DFT results

r2SCAN+rVV10 run on lithium barium arsenide Li2BaAs (Pmmn), (100) face finished: E_surf = 0.58 J/m2